Co6Al5Ga3 in Pm, Pm order with 42% unlike pairs
functional: HSE06
remark: doubtful: it includes the strain energy of another functional's geometry
energy relative to the Pm order with 75% unlike pairs: 3.725 meV/atom

Hf$_2$CoNiSi$_2$Ge$_2$ in Pm, Pm-ordered, unlike-pair fraction 50%
functional: optPBE-vdW
remark: doubtful: it includes the strain energy of another functional's geometry
energy relative to the Pm order with 75% unlike pairs: 3.739 meV/atom